Computed values

| formula | space group | system | functional | remark | formation enthalpy [eV atom⁻¹] |
|---|---|---|---|---|---|
| Al2KNbO6 | No. 15 | - | LDA | doubtful: it includes the strain energy of another functional's geometry | -2.97 |
| CsRbNaYCl6 | F-43m | - | LDA | - | -2.33 |
| O12Sc6Ta | No. 148 | - | SevenNet-l3i5 (machine-learned potential) | - | -3.30 |
| Mn5Ti3V4Zr4 | No. 107 | - | MACE-MPA-0 (machine-learned potential) | - | 0.00 |
| Fe3Ni5 | No. 65 | - | RPA@PBEsol | doubtful: it includes the strain energy of another functional's geometry | -0.08 |
| AuH2Li | No. 166 | - | HSE | - | -0.25 |
| HfPtS4 | No. 12 | 2D sheet, 1 monolayer | rev-vdW-DF2 | - | -1.01 |
| Bi2NiPt | No. 164 | - | MACE-MPA-0 (machine-learned potential) | - | -0.18 |
| Au2K2Te4Zr | No. 21 | - | SevenNet-l3i5 (machine-learned potential) | - | -0.79 |
| CoS4Ti2 | No. 12 | - | SevenNet-l3i5 (machine-learned potential) | - | -1.16 |
| AlCoGa3RuSc3 | No. 174 | - | MACE-MPA-0 (machine-learned potential) | - | -0.58 |
| PbSe2Sn | No. 129 | - | rev-vdW-DF2 | doubtful: it includes the strain energy of another functional's geometry | -0.50 |
| Ge2Pd3RuSi2 | No. 6 | - | r²SCAN | - | -0.46 |
| GeSn7Te8 | No. 8 | - | rev-vdW-DF2 | - | -0.25 |
| Ga3InS8Sr2 | No. 16 | - | LDA | doubtful: it includes the strain energy of another functional's geometry | -1.21 |
| BaLaSiGe | Cmc21 | - | PBEsol+D3(BJ) | doubtful: it includes the strain energy of another functional's geometry | -0.71 |
| Pb5Sn3S8 | Pmm2 | - | SCAN | doubtful: it includes the strain energy of another functional's geometry | -0.54 |
| HgPbSe4Sn2 | No. 66 | - | WC | doubtful: it includes the strain energy of another functional's geometry | -0.46 |
| BiLa2SbSc2 | No. 107 | - | vdW-DF3-opt2 | doubtful: it includes the strain energy of another functional's geometry | -0.80 |
| Zr2SnTiTe8 | C2/m | - | PET-MAD-S 1.6 (machine-learned potential) | doubtful: it includes the strain energy of another functional's geometry | -0.76 |
| HgMgTe4Zn2 | No. 121 | - | HSE | - | -0.62 |
| CoFe2Pt3 | No. 65 | - | r²SCAN | - | -0.29 |
| NaSr2O6I | Fm-3m | - | LDA | - | -2.23 |
| BaCd4Sr | No. 216 | - | AM05 | doubtful: it includes the strain energy of another functional's geometry | -0.28 |
| Ag3CuPt6W2 | No. 107 | - | OFR2 | doubtful: it includes the strain energy of another functional's geometry | -0.13 |
| InLa5Se4 | No. 87 | - | PET-OMat-S (machine-learned potential) | - | -1.66 |
| Ag2GeTe3 | No. 44 | - | LDA | doubtful: it includes the strain energy of another functional's geometry | 0.02 |
| FrAgSnF6 | P312 | - | r2SCAN+SOC | - | -2.50 |
| AlAu4MgZn2 | No. 166 | - | PET-OMat-S (machine-learned potential) | - | -0.37 |
| Ca2H6Ru | No. 225 | - | MACE-MPA-0 (machine-learned potential) | - | -0.67 |
| Ga3Re | No. 136 | - | GGA-PBEsol | - | -0.08 |
| Ta10W | C2/m | - | HSE | doubtful: it includes the strain energy of another functional's geometry | -0.02 |